Q: What does r²SCAN give for Ba3Ta4O12F2 in R-3m?
A: The E$_f$ is -3.3 eV/atom.

Q: What does r²SCAN give for Ag3InGa2Se6 in I-4?
A: The volume is 26 Å3/atom.